Simulation summary

Calculations on the (10-10) surface of Rb3Se2S [P-62m] with r²SCAN yield a surface energy of 0.32 J/m².
With r²SCAN, we obtain for V3GaN [Cmcm] a density of 6.63 g/cm³, an energy above competing phases of 5 meV/atom, a cohesive energy of 5.09 eV/atom and a states at Fermi level of 0.49 per eV per atom.